Calculations on a surface O atom (bonded to H and Ta, and to Al of the adsorbate; 0.7 Å below the adsorbate-free surface's top heavy atom; one of 2 alike) beside the adsorbed product of the step O-H* + O-AlMe(OiPr)* → (O)2Al(OiPr)* + CH4 (earlier: AlMe2(OiPr) monomer binds at O-H and loses Me as CH4) on amorphous Ta2O5 with 4.7 OH groups/nm² (at a coverage of 0.79/nm²) with r2SCAN on r2SCAN+rVV10 geometries (remark: one small patch, and a learned potential made the glass; the surface is metastable, as it has a lower form; the product may have lower forms) yield a net Bader charge of the oxygen atom in the ground state of -1.41 e, an O Bader charge (core-hole state, incl. hole charge) of -0.84 e and an initial-state O 1s CLS range over like atoms (max − min) of 0.05 eV.